At the PBEsol level, a (101)-oriented tetragonal Zr4RuRh surface (#123) (6.2 Å thick) shows a specific surface energy of 2.04 J/m2.
According to PBEsol, monoclinic TiNiAl6 (#12) has a minimum interatomic distance of 2.556 Å.
At the r²SCAN+rVV10+SOC level, a (110)-oriented tetragonal CsAuC2 surface (#123) (10.0 Å thick) shows an ionisation energy of 4.40 eV.
According to r²SCAN, the neutral point defect Ti(Cr) (site 1 of 2) in rhombohedral NiCr2TiO6 (#146) (40-atom supercell) has a net spin magnetization integrated over the cell of 14 Bohr magnetons and a largest atomic spin magnetic moment of 2.616 Bohr magnetons.
At the PBEsol level, P substituting for Se (site 4 of 6) in Cu3GaAl2Se6 (C2) (1 in 12) shows a substitution energy of 0.96 eV.
At the HSE06 level, the point defect Cr(Fe) in hexagonal Sc2Fe3Ir (#194) (substitution level 1/18) (remark: doubtful: the run may have ended in a false, metastable or unconverged electronic or spin state) shows a D(E) averaged from about 0.4 eV below to about 0.4 eV above EF of 0.426 states/eV per atom, a spin polarization P close to the Fermi level of 0.47 %, a net spin magnetization integrated over the cell of 1.013 Bohr magnetons and a largest atomic spin magnetic moment of 3.563 Bohr magnetons.
At the r²SCAN level, a (110)-oriented cubic Sr2Ir surface (#225) (10.1 Å thick) shows a calculated VBM–CBM gap of 0.00 eV.
At the r²SCAN level, the (100) surface of ZrCo2As2 (P4/nmm) (7.9 Å film) (remark: doubtful: it includes the strain energy of another functional's geometry) shows a specific surface energy of 1.12 J/m2.
At the PBEsol level, cubic ZrIrCuAl (#216) shows a compression modulus of 181 GPa.
At the EV93 level, a (10-10)-oriented trigonal BaMnP2Se8 surface (#147) (10.5 Å thick) shows a magnetization M of 0.25 μB per atom.
According to PBEsol, monoclinic RbO8 (#12) has a D(E) averaged from about 0.2 eV below to about 0.2 eV above EF of 0.397 states/eV per atom.
At the r²SCAN level, rhombohedral Ru2Ni2Cu3 (#160) shows a cell volume per atom of 11.9 Å^3/atom.
According to r²SCAN, tetragonal SrRuO3 (#140) has an a-axis length of 5.521 Å and a c-axis length of 7.961 Å.
According to PBEsol, the (10-11) surface of Pt3Zn2 (R-3m) (9.7 Å film) has a work function φ of 4.98 eV.
At the r²SCAN level, the neutral point defect V(Ga) (site 1 of 7) in monoclinic Ga7AlN5P3 (#6) (32-site supercell, all Δμ = 0 relative to the elemental phases) shows an E_form of 3.96 eV.
According to r²SCAN, a (110)-oriented orthorhombic Ti3AlO surface (#63) (5.8 Å thick) has a work function φ of 3.56 eV.